Computed values

Compound  Symmetry  Theory  Average net Bader charge per K atom [e]  Average net Bader charge per Cd atom [e]  Average net Bader charge per C atom [e]  Average net Bader charge per O atom [e]  Average net Bader charge per F atom [e]
KCd(CO3)F  P-6c2  DFT-r2SCAN  0.89  1.41  2.34  -1.28  -0.80